First-principles data

Q: What does ωB97X-D3(BJ) give for the gas-phase insertion pathway from TaBr5 + SiHCl to Ta(SiHBrCl)Br4 (remark: the bond is only partly broken in the product)?
A: The Hirshfeld charge on the Ta in the product is 0.36 e and the Hirshfeld charge on the Si in the product is 0.18 e.